We ran SevenNet-l3i5 (machine-learned potential) on Ti3Fe2Zn (space group P4/mmm) and found that its elastic tensor component C44 is 48.16 GPa, its Poisson's ratio (Voigt–Reuss–Hill average) is 0.357, its longitudinal wave velocity of the polycrystalline aggregate is 5.636 km s⁻¹, its aggregate shear-wave velocity V_S is 2.655 km s⁻¹ and its Debye temperature derived from elastic moduli is 371.8 K.

We ran PBEsol on ScAuZnAl (space group F-43m) and found that its elastic tensor component C44 is 59.98 GPa, its Poisson's ratio (Voigt–Reuss–Hill average) is 0.357, its longitudinal wave velocity of the polycrystalline aggregate is 4.394 km s⁻¹, its aggregate shear-wave velocity V_S is 2.074 km s⁻¹ and its Debye temperature derived from elastic moduli is 272.5 K.

We ran PET-OMat-S (machine-learned potential) on Rb4GaBr5 (space group I4) and found that its elastic tensor component C44 is 3.50 GPa, its Poisson's ratio (Voigt–Reuss–Hill average) is 0.283, its longitudinal wave velocity of the polycrystalline aggregate is 2.426 km s⁻¹, its aggregate shear-wave velocity V_S is 1.334 km s⁻¹ and its Debye temperature derived from elastic moduli is 128.0 K.

We ran PET-OMat-S+D3(BJ) (machine-learned potential) on Cd3Mg2S4Te (space group R3m) and found that its elastic tensor component C44 is 12.67 GPa, its Poisson's ratio (Voigt–Reuss–Hill average) is 0.367, its longitudinal wave velocity of the polycrystalline aggregate is 4.219 km s⁻¹, its aggregate shear-wave velocity V_S is 1.936 km s⁻¹ and its Debye temperature derived from elastic moduli is 219.6 K.

When NaAgPo (space group P4/nmm) is calculated with PET-MAD-S 1.6 (machine-learned potential), the elastic tensor component C44 is 8.20 GPa and the Poisson's ratio (Voigt–Reuss–Hill average) is 0.326.

We ran PET-OMAD-S (machine-learned potential) on Mg6Ir2Au (space group P-3m1) and found that its elastic tensor component C44 is 18.33 GPa, its Poisson's ratio (Voigt–Reuss–Hill average) is 0.347, its longitudinal wave velocity of the polycrystalline aggregate is 3.846 km s⁻¹, its aggregate shear-wave velocity V_S is 1.860 km s⁻¹ and its Debye temperature derived from elastic moduli is 242.8 K.

We ran PET-OMAD-S (machine-learned potential) on HfTi4MoN6 (space group P4/mmm) and found that its elastic tensor component C44 is 73.52 GPa, its Poisson's ratio (Voigt–Reuss–Hill average) is 0.298, its longitudinal wave velocity of the polycrystalline aggregate is 7.397 km s⁻¹, its aggregate shear-wave velocity V_S is 3.965 km s⁻¹ and its Debye temperature derived from elastic moduli is 616.2 K.

We ran HSE06 on ScCuNiSn (space group F-43m) and found that its elastic tensor component C44 is 79.15 GPa, its Poisson's ratio (Voigt–Reuss–Hill average) is 0.313, its longitudinal wave velocity of the polycrystalline aggregate is 5.016 km s⁻¹, its aggregate shear-wave velocity V_S is 2.615 km s⁻¹ and its Debye temperature derived from elastic moduli is 348.6 K.